Calculated properties

Crystal	Space group	Functional	Average interlayer spacing [Å]
BiSb3S3Te3	Cm, #8	PBE+D3(BJ)	9.175